Crystal; System; Method; Remark; Result
reaction Mo(CH2CHCH2)Cp(CO)2* → Mo(CH2CHCH2)Cp(CO)* + CO* on Mo(110) precovered with 1.7 CH2CHCH2 per nm²; 1.75 nm² surface supercell; r2SCAN+rVV10//rev-vdW-DF2; the same calculation in rev-vdW-DF2 missed its lab check on clean surfaces' barriers; "energy of the transition state relative to the gas-phase reactant -5.24 eV; energy of the transition state less that on the clean surface, both relative to the gas 0.09 eV"
clean Ru(0001) surface versus an a-SiO2 surface with 4.1 OH groups per nm²; "initial uptake of (1-ethyl-1,4-cyclohexadiene)(ethylbenzene)ruthenium after the inhibitor acetic acid (100 Pa; a layer with a one-molecule gap in each cell wherever it stays), P_prec = 10 Pa"; transition-state theory on optB88-vdW//r2SCAN+rVV10 (no better than guessing on published processes); "r2SCAN+rVV10 missed its lab check on sticking probabilities; first steps on ideal surfaces, not a film's selectivity; one patch of a glass that a learned potential made; the limits are for a further step that takes 1 s or no time; the reference surface relaxed to a lower form; the slab has a lower form; this approach missed its lab check on selectivity; uptake on Ru(0001) is rough; uptake on SiO2 is rough"; "lower limit of log10 of the uptake rate on Ru(0001) over that on SiO2 (150 °C) -14.6; upper limit of log10 of the uptake rate on Ru(0001) over that on SiO2 (150 °C) -9.9"
additional lithium atom in the amorphous SnO2 matrix; charge +1, Fermi level at the gap centre, ⟨lowest-energy site⟩ averaged over the simulation cells; r2SCAN+rVV10 on r2SCAN geometries; "not checked against measurements; a learned potential made the glass"; "solution energy (against bulk Li) -4.46 eV; solution energy (against a free Li atom) -6.09 eV"
the gas-phase protolysis AlF3 + HI → AlF2I + HF; -; transition-state theory with Eckart tunneling on PW6B95-D3(BJ)//ωB97X-D3(BJ); "the same calculation in ωB97M-V missed its lab check on rates; overstated, as the saddle lies below the reactants"; "log10 of the rate constant in cm³ molecule⁻¹ s⁻¹ (100 °C, high-pressure limit) -13.8; log10 of the rate constant in cm³ molecule⁻¹ s⁻¹ (200 °C, high-pressure limit) -12.8; log10 of the rate constant in cm³ molecule⁻¹ s⁻¹ (300 °C, high-pressure limit) -12.4; log10 of the rate constant in cm³ molecule⁻¹ s⁻¹ (400 °C, high-pressure limit) -12.3"
interstitial H in amorphous Ga-Zn-O with an Ga/Zn atomic ratio of 5/1; charge -1, hydroxyl O bonded to Ga at 1.88 and 2.07 Å, next O at 1.75 Å from H; r2SCAN; "a learned potential made the glass; this method's wavenumbers just missed their lab check"; "harmonic O-H stretch wavenumber 3272 cm-1; O-H bond length 0.989 Å; Bader charge of H 0.62 e"
gas-phase reaction YCp2(CF3) → YCp2 + CF3; -; r2SCAN-D4//PBE0-D3(BJ); not checked against measurements; bond dissociation enthalpy at 298 K 347.3 kJ/mol
V_O defect in the interface region of a-Al2O3 on a-InGaZn4O7; at a depth of 6.4 Å in amorphous InGaZn4O7 from interface 1, with 1 Ga, 1 In and 2 Zn nearest neighbors; r2SCAN; "one site in one model; a metastable level in HSE06; the glass itself may hold the carrier; the same calculation in HSE06 missed its lab check"; transition level above valence band of amorphous InGaZn4O7 (+1/0) 0.97 eV
CsCl-type RhAl(110) roughened by a half-monolayer strip of its own atoms between two straight steps; steps about 12.6 Å apart, 75 Å² surface cell; r2SCAN; not checked against measurements; "fraction of reflected electrons that keep their in-plane wavevector 0.63; fraction of electrons reflected into another band 0.13"